Calculated properties

saddle point for the gas-phase MoCl$_2$I$_3$ + HI → MoClI$_4$ + HCl protonolysis reaction, reaction path with 2S+1 = 2 / ωB97X-D3(BJ) / H-Cl distance (forming bond) 1.70 Å / H–Cl Mayer bond order (forming bond) 0.31
gas-phase addition Mo((CH3)3CN)2Cl2 + HCl → Mo((CH3)3CNH)((CH3)3CN)Cl3 / ωB97X-D3(BJ) / interatomic distance of the former H–Cl bond in the product 3.63 Å / H-Cl Mayer BO (cleaved bond, product) 0.00 / length of the newly formed Mo–Cl bond in the product 2.37 Å / Mayer bond order of the new Mo-Cl bond in the product 1.02 / length of the newly formed H–N bond in the product 1.01 Å / Mayer bond order of the new H-N bond in the product 0.95
reactant complex (RC) of the protolysis Zr(CH$_3$O)Cl$_3$(g) + CH$_3$OH(g) → Zr(CH$_3$O)$_2$Cl$_2$(g) + HCl(g), calculated as a singlet / ωB97X-D3(BJ) / H-Cl bond distance (bond that forms during the reaction) 2.66 Å / MBO of the H–Cl bond that forms in the reaction 0.00
pre-reaction complex of the gas-phase silylation IrCl3 + SiHCl3 → Ir(SiCl3)Cl2 + HCl, triplet / ωB97X-D3(BJ) / H-Cl bond distance (bond that forms during the reaction) 2.62 Å / MBO of the H–Cl bond that forms in the reaction 0.00
transition state for the gas-phase protolysis reaction W(OH)3Cl3 + H2O → W(OH)4Cl2 + HCl, singlet path / ωB97X-D3(BJ) / H-Cl distance (forming bond) 1.43 Å / H–Cl Mayer bond order (forming bond) 0.67